Formula, Case, Theory, Remark, Transition level above valence band of amorphous InGaZnO4 (-1/-2) [eV]
near-interface N_O with added F in a-SiO2/a-InGaZnO4 (model 2), "a-InGaZnO4 side of interface 1, d = 3.5 Å", r2SCAN, one site in one model; a metastable level in HSE06; the glass itself may hold the carrier; includes a wider rearrangement of the stack; the same calculation in HSE06 missed its lab check, 0.62